VMo2NbO8 [Pmmm] by PBEsol (remark: doubtful) -> electronic density of states near the Fermi level (within about 0.4 eV) 0.569 states/eV per atom